Computed values

Compound; Case; Functional; Remark; Result
clean Al(111); "W atom (in C4O4W; bonded to 4 C, and to 4 Al of the surface) of the adsorbed product of the step W(CO)5* → W(CO)4* + CO* (earlier: W(CO)6 dissociates at its bond to CO), adsorbate coverage of 0.91 per nm²"; r2SCAN on r2SCAN+rVV10 geometries; the product may have lower forms; "Bader charge on W in the ground state 0.29 e; Bader charge on W in the core-hole state, including the charge of the hole -0.18 e; Bader electrons gained by the adsorbate upon core-hole creation (overestimates the charge transfer) 1.12"
clean (110) surface of InP; "W atom (in F5W; bonded to 5 F, and to P of the surface) of the adsorbed product of the step WF6 → WF5* + F*, adsorbate coverage of 0.68 per nm²"; r2SCAN on r2SCAN+rVV10 geometries; "the product may have lower forms; less sure, as electrons probably drifted into a level that the hole pulls down"; "Bader charge on W in the core-hole state, including the charge of the hole 2.61 e; Bader electrons gained by the adsorbate upon core-hole creation (overestimates the charge transfer) 1.03"
W(001)/o-Hf0.5Zr0.5O2/W(001) heterostructure with excess O at an areal density of 6.0 nm⁻²; "W atom (bonded to 2 O at 2.07 to 2.20 Å and 6 W at 2.52 to 3.19 Å; 2.1 Å from the defect's centre; in the electrode's outer plane that the polarization points away from) at an O vacancy (1.4 Å outside the electrode's outer plane that the polarization points away from) in a stack"; r2SCAN; "one small model of the interface; the stack has a lower, rebuilt form; atoms move off their sites; the defect has rebonded away from its first site"; Bader charge on W in the ground state 0.56 e
clean W(110); "surface W atom (bonded to H and 10 W, and to Si of the adsorbate; level with the adsorbate-free surface's top heavy atom; one of 2 alike) beside reacted SiH2(NEt2)2 (split into C8H21N2Si (on W) and H (on W)), adsorbate coverage of 0.67 per nm²"; r2SCAN on r2SCAN+rVV10 geometries; other products may be lower; "Bader charge on W in the ground state 0.17 e; Bader charge on W in the core-hole state, including the charge of the hole -0.47 e"